DFT results

* Li2SnGeO4 (space group Cm): HSE06 hybrid DFT calculated Eg (direct) 3.925 eV, mh* (harmonic average over directions) 1.179 m_0